Task: estimate the LAK on r2SCAN geometries result for a Zn atom (bonded to 4 O; 3.90 Å from the defect) at an O vacancy with one H 2.4 Å away (charge -1; as H on metal; the missing O was bonded to 4 Zn; the metals nearest to the vacant site are Zn at 1.6 Å, Zn at 1.6 Å, Zn at 1.8 Å, Zn at 2.3 Å and Zn at 3.2 Å) in gallium zinc oxide (amorphous, 1 Ga per 5 Zn) (remark: such values missed their lab check; a learned potential made the glass; the structure isn't a minimum in HSE06; it may ionize in a larger cell; metals trap two of the electrons, and in HSE06 such forms are almost never as stable as charge +1).
Answer: ⁶⁷Zn NMR quadrupolar coupling parameter C_Q -14.4 MHz

Task: estimate the r2SCAN meta-GGA result for a Zn atom (bonded to 4 O; 3.40 Å from the defect) at an O vacancy (charge +2; the missing O was bonded to 2 Ga and 1 Zn; nearest metals Zn at 1.8 Å, Ga at 2.0 Å, Ga at 2.4 Å, Ga at 3.0 Å and Zn at 3.2 Å) in gallium zinc oxide (amorphous, 1 Ga per 1 Zn) (remark: such values missed their lab check; a learned potential made the glass).
Answer: ⁶⁷Zn NMR quadrupolar coupling parameter C_Q 22.8 MHz and EFG asymmetry parameter η 0.52

Task: estimate the r2SCAN with semicore states result for a Zn atom (bonded to 4 O at 1.89 to 2.03 Å) in amorphous In-Ga-Zn oxide (In:Ga:Zn = 1:3:6) (defect-free, quenched sample 7) (remark: such values missed their lab check; a learned potential made the glass).
Answer: ⁶⁷Zn NMR quadrupolar coupling parameter C_Q -19.0 MHz

Q: What does LAK on r2SCAN geometries give for a Zn atom (bonded to 4 O at 1.91 to 2.02 Å) in indium zinc oxide (amorphous, 1 In per 5 Zn) (pristine, quenched model 4) (remark: such values missed their lab check; a learned potential made the glass)?
A: The ⁶⁷Zn NMR quadrupolar coupling parameter C_Q is -20.7 MHz.

Task: estimate the r2SCAN with semicore states result for a Zn atom (bonded to 4 O at 1.87 to 2.09 Å) (the higher in coupling of 2 such) in amorphous Ga-Zn oxide (Ga:Zn = 1:2) (defect-free, quenched sample 3) (remark: such values missed their lab check; a learned potential made the glass).
Answer: ⁶⁷Zn NMR quadrupolar coupling parameter C_Q 23.7 MHz

Task: estimate the HSE06 on r2SCAN geometries result for a Zn atom (bonded to 4 O; 3.12 Å from the defect) at interstitial H (charge -1; as H on metal; nearest metals Ga at 1.6 Å, Zn at 1.9 Å, Zn at 3.1 Å, In at 3.2 Å and In at 3.3 Å) in amorphous multicomponent oxide with In, Ga and Zn cations in a mole ratio of 2:1:3 (remark: such values missed their lab check; a learned potential made the glass; usually not the lowest form at this charge; includes a lasting rearrangement of the glass).
Answer: ⁶⁷Zn NMR quadrupolar coupling parameter C_Q 20.6 MHz

Task: estimate the LAK on r2SCAN geometries result for a Zn atom (bonded to 5 O; to 4 O without the defect; 2.62 Å from the defect) at interstitial H (charge -1; as a hydroxyl; nearest metals Zn at 2.5 Å, Zn at 2.6 Å, Zn at 2.6 Å, Zn at 2.6 Å and In at 2.7 Å) in amorphous multicomponent oxide with In, Ga and Zn cations in a mole ratio of 1:1:2 (remark: such values missed their lab check; a learned potential made the glass; it may ionize in a larger cell; metals trap two of the electrons, and in HSE06 such forms are almost never as stable as charge +1; includes a lasting rearrangement of the glass).
Answer: ⁶⁷Zn NMR quadrupolar coupling parameter C_Q 16.5 MHz

Q: What does HSE06 on r2SCAN geometries give for a Zn atom (bonded to 4 O; 3.49 Å from the defect) at interstitial H (charge -1; as H on metal; nearest metals Zn at 1.7 Å, Zn at 1.7 Å, Zn at 2.6 Å, Zn at 2.7 Å and Zn at 2.9 Å) in indium zinc oxide (amorphous, 1 In per 2 Zn) (remark: such values missed their lab check; a learned potential made the glass; usually not the lowest form at this charge; includes a lasting rearrangement of the glass)?
A: The ⁶⁷Zn NMR quadrupolar coupling parameter C_Q is 21.7 MHz.